Q: What does PET-MAD-S 1.6 (machine-learned potential) give for the (110) face of AgCuSn (F-43m, No. 216) (10.7 Å thin film)?
A: The E_surf is 0.9 J/m^2.

Q: What does GGA-PBEsol give for a neutral Be vacancy in BeCu2Cl4 (I-42m) (35-atom cell, from the pure elements)?
A: The defect formation enthalpy ΔHf is 3.0 eV.